Within r2SCAN, MgRhSb (F-43m) is found to have an E$_f$ of -0.57 eV per atom.

Within HSEsol, SrMg$_{15}$Te$_8$S$_8$ (No. 5) is found to have an E$_f$ of -1.29 eV per atom.

Within r2SCANh, Cr$_{11}$Si$_{24}$Te (No. 5) (spin polarisation off) is found to have an E$_f$ of 0.12 eV per atom.

Sc4GeS2 (Cmcm) was studied in r2SCAN, where its E$_f$ equals -1.54 eV per atom.

Within PBEsol, Zr$_2$Ir$_3$Si$_4$ (No. 64) is found to have an E$_f$ of -1.00 eV per atom.

Within r2SCAN, PrNi$_2$Bi$_2$ (No. 129) is found to have an E$_f$ of -0.37 eV per atom.

Ca5P8 (C2/m) was studied in r2SCAN, where its E$_f$ equals -1.08 eV per atom.

Within r2SCAN+rVV10, Pb$_4$Bi$_2$Te$_7$ (No. 166) is found to have an E$_f$ of -0.40 eV per atom.

Within HSE06, Ba$_{15}$SrZr$_4$Ti$_{12}$O$_{48}$ (No. 160) is found to have an E$_f$ of -3.28 eV per atom.

CaLa$_5$Sn$_3$ (No. 62) was studied in r2SCAN, where its E$_f$ equals -0.71 eV per atom.

Within r2SCAN, CoAl$_6$Si$_2$ (No. 189) is found to have an E$_f$ of -0.10 eV per atom.

Within r2SCAN, Ti$_4$CN (No. 74) is found to have an E$_f$ of -1.07 eV per atom.

ZnBe$_2$S$_3$ (No. 43) was studied in r2SCAN, where its E$_f$ equals -1.12 eV per atom.

Within r2SCAN, Ba2Sb2O5 (Pnma) is found to have an E$_f$ of -2.28 eV per atom.

Zr3Sb4O12 (Ccc2) was studied in HSE06, where its E$_f$ equals -2.26 eV per atom.

Within r2SCAN, KCa(CO$_3$)F (No. 187) is found to have an E$_f$ of -2.62 eV per atom.